Calculated properties

Formula  Symmetry  Method  Average volume per atom [Å^3/atom]
Cs3TlCo2Br8  P-3m1  r²SCAN+U+rVV10  38.0